According to r2SCAN+rVV10, the band of the O-H stretch of weakly hydrogen-bonded OH bonded to Si (one mode per cell) at the reacting site after the step O-H* + Hf(OMe)4 → O-Hf(OMe)3* + MeOH on α-cristobalite SiO2(101) with 4.9 single silanols per nm² (1.6 nm² cell) (remark: the product may have lower forms) has a bond length averaged over the stretching bonds of 0.966 Å, a longitudinal Cartesian force constant between the bonded atoms of 48.1 eV/Å² and a H···O H-bond distance of 2.45 Å.
According to rev-vdW-DF2, AlF2 adsorbed on Al-terminated RuAl(100) (remark: this method missed its lab check) has a formation energy relative to Al(s), HF(g) and H2(g) of -3.75 eV.
According to PBEsol ΔSCF on r2SCAN+rVV10 geometries, a C atom (in C2H5S; bonded to 2 H, C and S) of the adsorbed product of the step OH* + EtSH → SEt* + H2O on hydroxylated monoclinic HfO2(-111), with 2.3 terminal OH and 2.3 bridging OH per nm² (coverage 0.76 per nm²) (remark: not checked against measurements; the product may have lower forms) has a core-level C 1s binding-energy shift (relative to C bonded to 2 H, C and S in gaseous EtSH) of -1.88 eV.
According to a collision-limit estimate on ωB97M(2)//PBE0-D3(BJ) with Lindemann falloff, the gas-phase reaction MoOBr → MoO + Br (remark: not checked against measurements) has a log10(k_max / s⁻¹) at 300 °C in 100 Pa N2, with k_max an upper bound on the rate constant of -27.4.